1. BaPbBi2 (Cmcm): PBEsol density of states within about 0.2 eV of the Fermi level 0.394 states/eV per atom
2. CaInSn4 (Immm): r2SCAN density of states within about 0.2 eV of the Fermi level 0.431 states/eV per atom
3. Pt2Al3 (P63/mmc), at 3 GPa: LAK density of states within about 0.2 eV of the Fermi level 0.387 states/eV per atom
4. Ba2AgAu4Sb3 (P-4m2), +2.25% uniaxial strain along [110]: PBEsol density of states within about 0.2 eV of the Fermi level 0.275 states/eV per atom, energy relative to the unstrained cell 1.130 meV/atom, uniaxial stress, positive in tension 0.758 GPa
5. VGe2 (Fddd): SCAN density of states within about 0.2 eV of the Fermi level 0.642 states/eV per atom
6. In2NAs (R3m): MS2 density of states within about 0.2 eV of the Fermi level 0.174 states/eV per atom
7. V5Ir (Cmmm), +3% biaxial strain in the (100) plane, other dimensions held: PBEsol density of states within about 0.2 eV of the Fermi level 0.894 states/eV per atom, energy relative to the unstrained cell 35.20 meV/atom, mean in-plane stress, positive in tension 13.43 GPa
8. VWSiC3 (P3m1): SCAN density of states within about 0.2 eV of the Fermi level 0.411 states/eV per atom
9. Sn2Te2Se (Cmc2_1), -0.75% uniaxial strain along [100]: BEEF-vdW density of states within about 0.2 eV of the Fermi level 0.512 states/eV per atom
10. Sc2SnN3 (P-3m1): WC density of states within about 0.2 eV of the Fermi level 0.237 states/eV per atom
11. CoNi4Au3 (Cmmm): LDA density of states within about 0.2 eV of the Fermi level 1.422 states/eV per atom, spin polarisation near the Fermi level -75.55 %, largest spin moment on one atom 1.805 μB
12. Au2SiS2Se (Imm2): PBEsol density of states within about 0.2 eV of the Fermi level 0.117 states/eV per atom
13. Mo2Re2FeCoGa2 (P-4m2): PBEsol density of states within about 0.2 eV of the Fermi level 0.703 states/eV per atom, spin polarisation near the Fermi level 9.97 %, largest spin moment on one atom 0.163 μB
14. RuPt4NiGe4 (Amm2): LDA density of states within about 0.2 eV of the Fermi level 0.513 states/eV per atom
15. FeCo4Ni2 (R3m), -1.5% biaxial strain in the (0001) plane: PBEsol density of states within about 0.2 eV of the Fermi level 1.113 states/eV per atom, spin polarisation near the Fermi level -53.55 %, largest spin moment on one atom 2.105 μB, energy relative to the unstrained cell 7.595 meV/atom, mean in-plane stress, positive in tension -7.895 GPa
16. Ca5Mg4Al (P4/mmm): HSE06 density of states within about 0.2 eV of the Fermi level 0.590 states/eV per atom
17. β-MoGe2 (I4/mmm), +2.4% biaxial strain in the (100) plane, other dimensions held: SG4 density of states within about 0.2 eV of the Fermi level 0.289 states/eV per atom, mean Fermi velocity 3.936 10⁵ m/s, energy relative to the unstrained cell 21.55 meV/atom, mean in-plane stress, positive in tension 9.292 GPa
18. Rh2Ga2Sn (P-3m1): PBEsol density of states within about 0.2 eV of the Fermi level 0.542 states/eV per atom, shear modulus (Hill average) 38.58 GPa, Young's modulus (Hill average) 105.8 GPa, elastic constant C11 194.5 GPa, elastic constant C12 86.66 GPa, elastic constant C13 106.0 GPa
19. Mg4IrPtAl2 (P-6m2), at 2 GPa: mBEEF density of states within about 0.2 eV of the Fermi level 0.419 states/eV per atom
20. Nb5Ni2 (I4/mmm): r2SCAN density of states within about 0.2 eV of the Fermi level 0.983 states/eV per atom
21. BaAg4Sb2 (R-3m): v2-sregTM density of states within about 0.2 eV of the Fermi level 0.160 states/eV per atom
22. TaCo4Cu (F-43m), +4.5% biaxial strain in the (001) plane, other dimensions held: r2SCAN density of states within about 0.2 eV of the Fermi level 0.951 states/eV per atom, spin polarisation near the Fermi level -56.76 %, largest spin moment on one atom 1.679 μB
23. MgZrPdAg (F-43m): WC density of states within about 0.2 eV of the Fermi level 0.775 states/eV per atom, mean Fermi velocity 4.016 10⁵ m/s
24. Nb2Ga (I4/mmm), on the lattice of Nb2Sn: TPSS density of states within about 0.2 eV of the Fermi level 1.090 states/eV per atom, mean Fermi velocity 2.454 10⁵ m/s